{"formula": "orthorhombic HfNb₂Sb(0 0 1) surface", "sg": "Cmcm", "case": "7.1-Å-thick slab", "xc": "r2SCAN", "average nearest-neighbour interatomic distance [Å]": 2.780, "slab thickness between the outermost nuclei [Å]": 6.168, "shortest interatomic contact [Å]": 2.668}
{"formula": "tetragonal MgZr₂Mo(1 1 0) surface", "sg": "P4/mmm", "case": "4.8-Å-thick slab", "xc": "r2SCAN", "average nearest-neighbour interatomic distance [Å]": 2.740, "slab thickness between the outermost nuclei [Å]": 2.315, "shortest interatomic contact [Å]": 2.632}
{"formula": "tetragonal Sc₃Ir₂Cu(1 1 0) surface", "sg": "P4/mmm", "case": "6.7-Å-thick slab", "xc": "r2SCAN", "average nearest-neighbour interatomic distance [Å]": 2.697, "slab thickness between the outermost nuclei [Å]": 4.722, "shortest interatomic contact [Å]": 2.621}
{"formula": "cubic Ti₄SnTe₈(0 0 1) surface", "sg": "F4̄3m", "case": "16.9-Å-thick slab", "xc": "PBEsol", "average nearest-neighbour interatomic distance [Å]": 2.729, "slab thickness between the outermost nuclei [Å]": 14.61, "shortest interatomic contact [Å]": 2.629}
{"formula": "CrIr2Zn", "sg": "P4/mmm", "case": "(110) surface, 5.8 Å film", "xc": "PBEsol", "remark": "doubtful", "average nearest-neighbour interatomic distance [Å]": 2.537, "slab thickness between the outermost nuclei [Å]": 4.338, "shortest interatomic contact [Å]": 2.449}
{"formula": "tetragonal WRu₄Al₃(1 0 0) surface", "sg": "I4/mmm", "case": "6.4-Å-thick slab", "xc": "r2SCAN", "average nearest-neighbour interatomic distance [Å]": 2.562, "slab thickness between the outermost nuclei [Å]": 4.415, "shortest interatomic contact [Å]": 2.525}
{"formula": "PbSnSe2", "sg": "R-3m", "case": "(11-20) surface, 10.6 Å film", "xc": "r2SCAN", "average nearest-neighbour interatomic distance [Å]": 2.846, "slab thickness between the outermost nuclei [Å]": 8.664, "shortest interatomic contact [Å]": 2.712}
{"formula": "Co2Al3", "sg": "I4/mmm", "case": "(001) surface, 14.1 Å film", "xc": "PBEsol", "average nearest-neighbour interatomic distance [Å]": 2.434, "slab thickness between the outermost nuclei [Å]": 12.45, "shortest interatomic contact [Å]": 2.409}